compound	space group	method	result
AuO₂	P4₂/mnm	DFT-r2SCAN	density ρ 10.73 g/cm3; energy of cohesion 2.93 eV per atom; total DOS at the Fermi energy 0.276 per eV per atom
PtGa	P6/mmm	DFT-r2SCAN	density ρ 12.49 g/cm3; E_hull (compound itself excluded from the hull) 104 meV atom⁻¹; energy of cohesion 4.85 eV per atom; total DOS at the Fermi energy 0.24 per eV per atom
CuGeF₆	P1̄	r²SCAN+U	density ρ 4.47 g/cm3; E_hull (compound itself excluded from the hull) -77 meV atom⁻¹
Cu₈Zn₃GeS₁₂	Cm	DFT-r2SCAN	density ρ 4.44 g/cm3; energy of cohesion 3.61 eV per atom; total DOS at the Fermi energy 0.494 per eV per atom
RbTlO₂	R3̄m	DFT-r2SCAN	density ρ 7.93 g/cm3; E_hull (compound itself excluded from the hull) -64 meV atom⁻¹; energy of cohesion 3.23 eV per atom
Zr2Cl3	P-3m1	r²SCAN+rVV10	density ρ 4.38 g/cm3; E_hull (compound itself excluded from the hull) 1 meV atom⁻¹; energy of cohesion 5.04 eV per atom; total DOS at the Fermi energy 0.11 per eV per atom
Ga₄O₃(AsO₄)₂	P1	r²SCAN+D4	density ρ 4.15 g/cm3
PbSe3	P-421m	r²SCAN+rVV10	density ρ 7.28 g/cm3; E_hull (compound itself excluded from the hull) 93 meV atom⁻¹; energy of cohesion 3.04 eV per atom